[r2SCAN meta-GGA] Sr2CoIn3 (P6_3/mmc, no. 194): magnetic moment = 0.00 μB/atom
[r2SCAN meta-GGA] Sr2ScNi9 (R-3m, no. 166): magnetic moment = 0.22 μB/atom
[r2SCAN+U+rVV10] KTlFe2Br8 (P-1, no. 2): magnetic moment = 0.00 μB/atom
[r2SCAN meta-GGA] Cs2Cu3ZrF12 (R-3m, no. 166): magnetic moment = 0.06 μB/atom
[r2SCAN meta-GGA] Co2Pd (Pnma, no. 62): magnetic moment = 1.38 μB/atom
[r2SCAN meta-GGA] BaAgPdF6 (P1, no. 1): magnetic moment = 0.00 μB/atom
[r2SCAN meta-GGA] Ni2Rh4GaAl (P4/mmm): magnetic moment = 0.51 μB/atom
[r2SCAN meta-GGA] UB12H12 (P31c, no. 159): magnetic moment = 0.00 μB/atom
[r2SCAN meta-GGA] Ba7Ag2Au2 (Imm2, no. 44): magnetic moment = 0.00 μB/atom
[r2SCAN+U] FeScO3 (P63/mmc): magnetic moment = 0.00 μB/atom
[r2SCAN meta-GGA] Sc3ZrFe (Pnma, no. 62): magnetic moment = 0.00 μB/atom
[r2SCAN meta-GGA] Y8Pd2Ag (C2/m, no. 12): magnetic moment = 0.05 μB/atom
[r2SCAN meta-GGA] ScMnGe2 (Immm, no. 71): magnetic moment = 0.80 μB/atom
[r2SCAN meta-GGA] Co2Rh9Pt (P4/mmm, no. 123): magnetic moment = 0.00 μB/atom
[r2SCAN meta-GGA] Ni4AgIn (F-43m, no. 216): magnetic moment = 0.27 μB/atom
[r2SCAN meta-GGA] K2Cr2TiS6 (C2/m, no. 12): magnetic moment = 0.00 μB/atom
[r2SCAN meta-GGA] YSc3Fe8 (R3m): magnetic moment = 1.16 μB/atom
[r2SCAN meta-GGA] V3Ga4 (P4/nmm, no. 129): magnetic moment = 0.01 μB/atom
[r2SCAN meta-GGA] Sr5Pd2Sn (I4/mcm, no. 140): magnetic moment = 0.04 μB/atom
[r2SCAN meta-GGA] Cr8N (P42/mnm): magnetic moment = 0.00 μB/atom
[r2SCAN meta-GGA] BaCo2Ga5 (Immm, no. 71): magnetic moment = 0.00 μB/atom
[r2SCAN meta-GGA] MnCoSn4 (I4/m, no. 87): magnetic moment = 0.17 μB/atom
[r2SCAN+U] RbAc2CoO5 (P4/mbm, no. 127): magnetic moment = 0.22 μB/atom
[r2SCAN meta-GGA] Mn6Co5Zn (Cmmm, no. 65): magnetic moment = 2.24 μB/atom